Calculated properties

At the LAK level, hexagonal BaHOI (P63mc, No. 186) shows an electron effective mass of 0.38 m_e. At the EAM (force field) level, orthorhombic Au5Ag5Pt2 (Pmmm, No. 47) (uniaxially strained by +1% along [010]) shows an energy relative to the unstrained cell of 0.301 meV/atom and a uniaxial stress, positive in tension of 0.587 GPa.